Calculated properties

formula, space group, system, method, result, experiment
tetragonal SnPbSe2, #129, -, HSEsol, cell volume per atom 27.4 Å³ per atom, -
orthorhombic In2CaO4, #63, +0.5% biaxial strain in the (100) plane, rev-vdW-DF2, calculated band gap Eg 1.77 eV, "unstrained In2CaO4 (Pnma): band gap 3.2 eV (powder, approximate, RuO2-loaded photocatalyst)"
WGe2, Fddd, -, HSE06, calculated band gap Eg 0.00 eV, -
monoclinic CdPO2Cl, #11, -, PBEsol, calculated band gap Eg 2.04 eV, -
RbK4AuBi2, R-3m, -, r2SCAN, ΔHf -0.53 eV per atom, -
rhombohedral Fe2LiIO6, #146, on the lattice of LiNi2IO6, r2SCAN+rVV10, highest spin moment of any atom 3.853 μ_B, -
tetragonal PbGaZn2Li, #119, -, PBEsol, electronic density of states near the Fermi level (within about 0.2 eV) 0.340 states/eV per atom, -
orthorhombic Zn3Mg2Se4Te, #44, at 4 GPa, AK13, calculated band gap Eg 3.07 eV, -